Computed values

We ran r2SCAN meta-GGA on AlMnSi (#129) and found that its formation energy is -0.28 eV per atom.